1. Na1 Sm1 Te2 (space group Fd-3m, #227): PBE (remark: 4f moments left out) net magnetization 0.00 Bohr magnetons per atom
2. Fe1 Re1 Si1 (space group Cmcm, #63): r2SCAN net magnetization 0.00 Bohr magnetons per atom